Computed values

Formula & Symmetry & Case & Method & Remark & Result & experiment \\
\hline
TiTaSi2 & P-6m2 & gallium on the silicon site, 1 in 18 & r²SCAN & - & energy of substitution 0.17 eV & - \\
Cu3Pt & Pm-3m & neutral Pt vacancy, 32-atom cell & GGA-PBEsol & - & avg. 1NN radial relaxation around the defect (+ outward, − inward) -0.045 Å; max. displacement of host atoms 0.045 Å & - \\
CaC2-II & - & - & HSE06 & - & calculated band gap E_g 3.27 eV & - \\
RhSn(001) & P2_13 & 5.1 Å film & GGA-PBEsol & - & surface energy σ 1.17 J/m^2 & - \\
NiCoSi4 & R-3m & - & GGA-PBE & - & unit cell dimension a 3.803 Å; lattice constant c 18.66 Å & - \\
TaNbC2 & P4/mmm & - & PET-OMAD-S (machine-learned potential) & - & B_0 290 GPa & - \\
NiCu(11-20) & P-6m2 & 6.2 Å film & GGA-PBEsol & doubtful & spin polarization near the Fermi level -56.58 %; largest local spin magnetic moment μ_spin 0.542 μB & - \\
zinc-blende CdS & - & - & HSE06 & - & calculated band gap E_g 2.19 eV & band gap 2.42 eV (sphalerite, 298 K) \\
Ta2N2SeS & P4mm & - & GGA-PBE & - & average DOS within approximately ±0.4 eV of the Fermi level 0.077 states/eV per atom & - \\
EuGe2-type CaSi2(11-20) & - & 15.5 Å film & r²SCAN & doubtful: it includes the strain energy of another functional's geometry & surface energy σ 0.74 J/m^2 & - \\
SnSi4 & R3m & - & GGA-PBEsol & - & unit cell dimension a 3.996 Å; lattice constant c 49.09 Å & - \\
theta-TaN & - & hafnium on the tantalum site, 1 in 18 & GGA-PBEsol & - & unit cell dimension a 2.933 Å; lattice constant c 2.874 Å; mean distance between the dopant and its 6 nearest neighbours 2.248 Å; change in average atomic volume 0.467 % & - \\